First-principles data

* Pb-substituted TiO2 in the brookite phase (1 Pb replacing Ti, 1 O vacancy, 8-f.u. cell), lowest-energy configuration found, zero stress, space group P1: r2SCAN+rVV10 (remark: not checked against measurements; the brookite cell's phonons weren't tested) effective CN of Pb atoms 3.7